Calculated properties

formula; space group; system; method; electronic density of states near the Fermi level (within about 0.2 eV) [states/eV per atom]; energy difference ΔE with respect to the unstrained lattice [meV per atom]; uniaxial normal stress (compression negative) [GPa]
Pt2NiGe2; Amm2; +1% uniaxial strain along [100], other dimensions held; PBE; 0.436; 1.194; 2.547